Calculated properties

When C5FeO5 in C2/c, monoclinic (at 4 GPa) is calculated with HSE06+D3, the calculated direct band gap is 4.763 eV. When CsGaCdCl6 in P312 is calculated with GW (G0W0@r2SCAN), the calculated direct band gap is 6.521 eV.